zinc-blende indium(III) phosphide (F-43m), -2.25% biaxial strain in the (110) plane by GFN1-xTB (tight binding) → strain energy per atom 9.447 meV per atom, average in-plane stress (tensile positive) -2.524 GPa
wurtzite GaN (P63mc), +1% biaxial strain in the (10-10) plane by r2SCAN → strain energy per atom 2.839 meV per atom, average in-plane stress (tensile positive) 3.960 GPa
rock-salt sodium fluoride (Fm-3m), +3% biaxial strain in the (111) plane, other dimensions held by PBEsol → strain energy per atom 6.486 meV per atom, average in-plane stress (tensile positive) 3.046 GPa
indium gallium aluminum arsenide (In2Ga2AlAs5) (I-4m2), -1.6% biaxial strain in the (001) plane by PBEsol → strain energy per atom 3.852 meV per atom, average in-plane stress (tensile positive) -1.586 GPa
GaAl3N4 (P-4m2), -3.6% biaxial strain in the (001) plane, other dimensions held by r2SCAN → strain energy per atom 44.29 meV per atom, average in-plane stress (tensile positive) -19.46 GPa
AlBPSb (P3m1), +1% biaxial strain in the (0001) plane by r2SCAN → strain energy per atom 2.706 meV per atom, average in-plane stress (tensile positive) 2.213 GPa
beta-indium monoselenide (P63/mmc), -0.5% uniaxial strain along [11-20] by r2SCAN+D3(BJ) → strain energy per atom 0.141 meV per atom, σ (uniaxial, tension positive) -0.305 GPa
tetradymite-type Bi2Te2Se (R-3m), +1.5% uniaxial strain along [1-100] by r2SCAN+D3(BJ) → strain energy per atom 1.326 meV per atom, σ (uniaxial, tension positive) 0.865 GPa
Ge2Sn3 (R3m), +4.5% biaxial strain in the (0001) plane, other dimensions held by PET-OMAD-S (machine-learned potential) → strain energy per atom 37.69 meV per atom, average in-plane stress (tensile positive) 4.065 GPa
ZrS2 (zirconium(IV) sulfide) (P63mc), -4.5% biaxial strain in the (0001) plane by MACE-MPA-0+D3(BJ) (machine-learned potential) → strain energy per atom 54.17 meV per atom, average in-plane stress (tensile positive) -9.205 GPa
lanthanum osmium silicide (LaOsSi3) (I4mm), -3% biaxial strain in the (001) plane, other dimensions held by PET-OMat-S (machine-learned potential) → strain energy per atom 28.95 meV per atom, average in-plane stress (tensile positive) -9.012 GPa
Li2O (Pnma), -1.2% biaxial strain in the (001) plane by vdW-DF3-opt1 → strain energy per atom 1.361 meV per atom, average in-plane stress (tensile positive) -2.364 GPa
GaAlS2Se (Cm), -0.5% biaxial strain in the (100) plane by rVV10 → strain energy per atom 0.333 meV per atom, average in-plane stress (tensile positive) -0.461 GPa
intermetallic ZrAuIn (F-43m), -0.75% biaxial strain in the (111) plane by LDA → strain energy per atom 2.089 meV per atom, average in-plane stress (tensile positive) -1.826 GPa
Al2CO (aluminum monoxycarbide) (R-3m), +2% biaxial strain in the (11-20) plane by r2SCAN → strain energy per atom 10.42 meV per atom, average in-plane stress (tensile positive) 8.088 GPa
Ge3C (R3m), -1.5% uniaxial strain along [11-20] by PET-OMat-S (machine-learned potential) → strain energy per atom 1.287 meV per atom, σ (uniaxial, tension positive) -1.542 GPa
Mg2SeTe (P3m1), +6.75% shear strain between [0001] and [1-100] by AM05 → strain energy per atom 4.902 meV per atom, shear component of the stress tensor 0.770 GPa
cassiterite (stannic oxide), +1% biaxial strain in the (100) plane by TM → strain energy per atom 1.703 meV per atom, average in-plane stress (tensile positive) 2.524 GPa
WZ gallium(III) arsenide, -1% biaxial strain in the (11-20) plane by r2SCAN → strain energy per atom 2.452 meV per atom, average in-plane stress (tensile positive) -1.641 GPa
K3TaSeTe3 (R3m), +1.6% uniaxial strain along [1-100] by r2SCAN → strain energy per atom -0.147 meV per atom, σ (uniaxial, tension positive) -0.065 GPa
strontium calcium gallium nitride (Sr2CaGaN3) (P4/mmm), +1.8% shear strain between [110] and [001] by SOGGA → strain energy per atom 0.590 meV per atom, shear component of the stress tensor 0.589 GPa
Zn4S3Te (R3m), -1.5% uniaxial strain along [0001] by Stillinger-Weber (force field) → strain energy per atom 1.579 meV per atom, σ (uniaxial, tension positive) -1.540 GPa
ZnTe (F-43m), +1.5% uniaxial strain along [111], other dimensions held by PBEsol → strain energy per atom 1.795 meV per atom, σ (uniaxial, tension positive) 1.362 GPa
B4PAsSb2 (Amm2), +1.5% biaxial strain in the (010) plane by vdW-DF3-opt2 → strain energy per atom 6.293 meV per atom, average in-plane stress (tensile positive) 4.328 GPa